Computed values

harmonic transition-state theory on r2SCAN+rVV10//rev-vdW-DF2 gives CH3C(CH2)CH3* dissociation to CH3C(CH)CH3* and H* on the Mo/N termination of β-Mo2N(001) (remark: the same calculation in rev-vdW-DF2 missed its lab check on barriers) a log10 of the forward rate constant in s⁻¹ (200 °C) of 7.5, a log10 of the forward rate constant in s⁻¹ (300 °C) of 8.4, a log10 of the forward rate constant in s⁻¹ (400 °C) of 9.0, a log10 of the backward rate constant in s⁻¹ (300 °C, per site at unit coverages) of 7.3 and a log10 of the reaction probability per collision from the gas (300 °C) of 0.0.
LAK on r2SCAN geometries predicts that SiGe (F-43m) with P on 6.25% of the Si sites (1.5×10²¹ cm⁻³) (ordered alloy, periodic array of neutral dopants, at the undoped r2SCAN lattice, no spin-orbit coupling) (remark: not checked against measurements) has a Fermi level above the conduction band edge (undoped host with as many electrons in rigid bands) of 0.348 eV and a density of states at the Fermi level (undoped host with as many electrons in rigid bands) of 7e+21 per eV per cm³.
r2SCAN-D4//ωB97X-D3(BJ) predicts that the formation of the TaOF⁺/F⁻ ion pair in electron collisions with free TaOF2 molecules (remark: not checked against measurements) has a thermochemical threshold energy at 0 K of 11.61 eV.
PBE0-D3(BJ)//ωB97X-D3(BJ) gives the gas-phase dissociative electron attachment e⁻ + InMe(dmp) → InMe + dmp⁻ (dmp: 3-dimethylaminopropyl) (remark: not checked against measurements) a thermochemical threshold energy at 0 K of 1.61 eV.
LAK on r2SCAN geometries predicts that an In atom (bonded to 5 O; 3.60 Å from the defect) at interstitial H (charge -1; as H on metal; nearest metals In at 1.8 Å, In at 2.5 Å, In at 2.9 Å, Zn at 3.3 Å and Zn at 3.5 Å) in amorphous indium gallium zinc oxide with an atomic ratio of In:Ga:Zn = 4:1:1 (remark: such values missed their lab check, which had only other elements; a learned potential made the glass; usually not the lowest form at this charge; includes a lasting rearrangement of the glass) has a quadrupole coupling C_Q of ¹¹⁵In of -280 MHz.
HSE06 (relaxed in HSE06) gives hydrogen interstitial in melt-quenched amorphous InGaZnO4 (3 K/ps) (average over samples) (remark: a learned potential made the glass; not checked against measurements; the RPA puts such levels lower in energy) a transition level below conduction band (+1/-1, between each charge's most stable site, counting only the hydride at -1) of -0.85 eV.
rev-vdW-DF2 gives Mo(CO)2 adsorbed on the (110) facet of Mo3Si with Si as the terminating layer (remark: this method missed its lab check) a formation energy (against Mo(s), CH4(g), H2O(g) and H2(g)) of 3.11 eV.
rev-vdW-DF2 gives the reaction Mo(CH2CHCH2)Cp(CO)2* → Mo(CH2CHCH)Cp(CO)2* + H* on Mo(110) precovered with 1.1 (Cp) per nm² (1.75 nm² cell) a C-H distance in the transition state (breaking bond) of 1.61 Å, a magnitude of the transition state's imaginary frequency (rigid slab) of 982 cm-1, a net Bader charge on the adsorbate in the transition state of -3.08 e and a zero-point correction to the forward barrier of -0.14 eV.
RPBE on r2SCAN geometries gives Ir on Cu's site in amorphous Cu50Zr50 (mean over sites) (remark: the same calculation in r2SCAN missed its lab check; a learned potential made the glass; sites were chosen for an easy hop of the host's atom) an activation energy of the vacancy hop relative to Cu's own (barrier difference less binding) of 0.13 eV.
transition-state theory on HSE06-D3(BJ)//r2SCAN+rVV10 gives the etch step (*N)3Si(OH) + H2O(g) → (*N)2Si(OH)2 + *NH (H2O breaking the Si-N back bond, with a neighbouring group of the surface as the proton's relay) on a-Si3N4 with 4.3 NH2/nm² and 4.3 NH/nm² (cleavage of the 1.75 Å bond of the Si initially coordinated by O at 1.65 Å and N at 1.74, 1.75 and 1.77 Å, cell area 1.16 nm²) (remark: r2SCAN+rVV10 missed its lab check on barriers; its edge-sharing tetrahedra may be unusually reactive; one patch of a glass that a learned potential made; one site of one small amorphous model; the surface is metastable, as it has a lower form) a log10 of the rate of crossing the barrier in s⁻¹ (from the gas at 1 Torr, per free site, 25 °C) of -26.5, a log10 of the rate of crossing the barrier in s⁻¹ (from the gas at 1 Torr, per free site, 250 °C) of -14.4, a log10 of the rate of crossing the barrier in s⁻¹ (from the gas at 1 Torr, per free site, 600 °C) of -7.8, a log10 of the rate constant of crossing the barrier in s⁻¹ (from the adsorbed state, 25 °C) of -24.2, a log10 of the rate constant of crossing the barrier in s⁻¹ (from the adsorbed state, 250 °C) of -8.5 and a log10 of the rate constant of crossing the barrier in s⁻¹ (from the adsorbed state, 600 °C) of -0.2.
HSE06 gives a Li-for-Ge substitution (LiGe) in zinc-blende Ge0.5Si0.5 in F-43m, no. 216 (each chemical potential set to the energy per atom of the pure element) (remark: not checked against measurements) a formation energy with Fermi level at valence band top (charge +1) of 3.41 eV, a formation energy with Fermi level at valence band top (charge 0) of 3.45 eV, a formation energy with Fermi level at valence band top (charge -2) of 4.43 eV and a formation energy with Fermi level at valence band top (charge -3) of 5.47 eV.
PBE0-D3(BJ)/SMD//B3LYP-D4 predicts that the aqueous cleavage of the Si-O bond of Si(OH)-O at a corner of the cage Si4O6, whose other corners bear H (a cluster model of SiO2) by OH⁻ (3 further explicit waters, etchant at 1 mol/L, associative path) (remark: this method missed its lab check; the change with temperature is unreliable) has a log10 of the Eyring rate per bond in s⁻¹ (80 °C, 1 mol/L of etchant) of 3.1.
r2SCAN+rVV10 gives wurtzite Ga0.75Sc0.25N with Al on 33.3% of the cation sites (stress-free, one quasi-random Ga20Al16Sc12N48 cell) a mean Born effective charge of Ga (perpendicular to c) of 2.65 e, a mean Born effective charge of Ga (along c) of 2.76 e, a mean Born effective charge of Al (perpendicular to c) of 2.65 e, a mean Born effective charge of Al (along c) of 2.75 e, a mean Born effective charge of Sc (perpendicular to c) of 3.00 e and a mean Born effective charge of Sc (along c) of 3.30 e.
harmonic transition-state theory on r2SCAN+rVV10//rev-vdW-DF2 predicts that detachment of the CH2CHCHCHCHCH ring from Rh(cyclo[CH2CHCHCHCHCH])* on Rh(111), with both the ring and Rh remaining adsorbed (remark: the same calculation in rev-vdW-DF2 missed its lab check on barriers; DFT didn't follow the whole path; the slab's lower magnetic state isn't used) has a log10 of the forward rate constant in s⁻¹ (200 °C) of 3.5, a log10 of the forward rate constant in s⁻¹ (300 °C) of 5.1, a log10 of the forward rate constant in s⁻¹ (400 °C) of 6.2 and a log10 of the backward rate constant in s⁻¹ (300 °C, per site at unit coverages) of 4.7.
r2SCAN gives an ordered alloy with Sb on 1 of 16 Si sites in silicon (Si) in Fd-3m, no. 227 (Si15Sb (F-43m), uncharged cell, pure shear stress on (111) along [11-2], other stresses zero) a volume change (at 42% shear strain) of -6.1 %, a volume change (at 44.2% shear strain) of -6.8 %, a volume change (at 45.5% shear strain) of -7.3 %, a volume change (at 47.2% shear strain) of -7.9 % and a volume change (at 49% shear strain) of -8.6 %.
PBE0-D3(BJ)/SMD//B3LYP-D4 gives Si–N bond cleavage by aqueous HF2⁻ in the silicon nitride cluster model SiF3-NHSi(OH)3 (plus 3 explicit H2O, etchant conc. 1 M, proceeding associatively) (remark: this method missed its lab check) a Gibbs energy of the reactant complex relative to the separated reactants (25 °C) of 6.0 kJ/mol, a Gibbs energy of the first intermediate relative to the separated reactants (adduct, 25 °C) of -21.3 kJ/mol, a Gibbs energy of the second transition state relative to the separated reactants (H transfer, 25 °C) of -2.3 kJ/mol, a Gibbs energy of the second intermediate relative to the separated reactants (adduct, 25 °C) of -21.2 kJ/mol, a Gibbs energy of the third transition state relative to the separated reactants (Si-O forms, 25 °C) of -10.2 kJ/mol and a Gibbs energy of the third intermediate relative to the separated reactants (adduct, 25 °C) of -53.8 kJ/mol.
r2SCAN+rVV10//rev-vdW-DF2 predicts that the reaction CoO(iPr-amd)* → Co(iPr-amd)* + O* on Co(0001) (iPr-amd: N,N'-diisopropylacetamidinate) (remark: the same calculation in rev-vdW-DF2 missed its lab check; the saddle has no imaginary mode on a rigid slab; its magnetic state may differ from rev-vdW-DF2's; the barrier may be far too high, as the path may not begin at the reactant's lowest pose) has an activation barrier from the adsorbed reactant of 1.22 eV.
rev-vdW-DF2 predicts that an ordered monolayer of the alcohol C12H26O (R-OH → RO* + H*, R = dodecyl, H* on a surface anion) on bare monoclinic WO3(001) (3.69 molecules per nm², 2 per cell) (remark: this kind of calculation missed its lab check; such changes were mostly too negative; protons moved, so the layer isn't quite the equation's product) has a change in work function on coating (the step in the vacuum level, with no band bending) of -1.99 eV.
HSE06//r2SCAN+rVV10 predicts that the removal of one surface atom as PH3(g) on InP(110) surface carrying 5.4 adsorbed hydrogen atoms per nm², with no adsorbates beforehand (1.47 nm^2 surface supercell) (remark: not checked against measurements; an upper bound) has a removal energy (at the easiest site found, with any ligands taken from the surface) of 1.32 eV.
RPBE on rescaled r2SCAN geometries predicts that a free-standing 0.99 nm thick (110) film of CuAl2 in I4/mcm (9 atomic layers, both faces Al-terminated and cut 1.35 Å above the next Al layer, with 4.9 H atoms/nm² adsorbed in an ordered layer on the top face, 300 K, current along [1-1-1]) (remark: not checked against measurements) has a ballistic conductance per width (Fermi level shifted by -0.2 eV) of 9.18 G₀/nm, a ballistic conductance per width (Fermi level shifted by -0.1 eV) of 9.31 G₀/nm, a ballistic conductance per width (Fermi level shifted by +0.1 eV) of 7.44 G₀/nm and a ballistic conductance per width (Fermi level shifted by +0.2 eV) of 6.67 G₀/nm.
r2SCAN on r2SCAN+rVV10 geometries gives an F atom (bonded to Hf; F-Hf 1.94 Å; one of 2 alike) of intact adsorbed HfF4 on SiO2 (amorphous, Si-CH3 coverage 4.1 nm⁻²) (coverage 0.69 × 10¹⁴ cm⁻²) (remark: one small patch, and a learned potential made the glass) a Bader charge of F (ground state) of -0.73 e, a Bader charge of F (with the core hole, counting its charge) of 0.04 e and an adsorbate's gain of Bader electrons with the core hole (which overstates the charge transfer) of 0.09.
HISS gives oxygen vacancy with 2 incorporated hydrogen atoms near the interface of amorphous Al2O3 on amorphous InGaZn4O7 (at a depth of 0.2 Å in amorphous InGaZn4O7 from interface 2) (remark: one site in one model; shallow levels aren't counted; the passivant doesn't stay bonded at the defect; includes a wider rearrangement of the stack) a stable charge with the Fermi level at the VBM of amorphous InGaZn4O7 of 4 e and a stable charge with the Fermi level at the CBM of amorphous InGaZn4O7 of 2 e.
r2SCAN gives Ca3Au in Pnma (r2SCAN structure, axes c < a < b) a ballistic conductance per area (across the (001) plane) of 0.350 ×10¹⁵ S/m², a ballistic conductance per area (across the (100) plane) of 0.309 ×10¹⁵ S/m², a ballistic conductance per area (across the (010) plane) of 0.361 ×10¹⁵ S/m², a ballistic conductance per area (across the (110) plane) of 0.346 ×10¹⁵ S/m², a ballistic conductance per area (across the (101) plane) of 0.319 ×10¹⁵ S/m² and a ballistic conductance per area (across the (011) plane) of 0.362 ×10¹⁵ S/m².
r2SCAN+rVV10//rev-vdW-DF2 predicts that C2* → 2 C* on the Cu(111) surface (remark: the same calculation in rev-vdW-DF2 missed its lab check; only an estimate, as no saddle converged; the top lies below the separated reactants or products) has an activation barrier from the adsorbed reactant of 2.83 eV.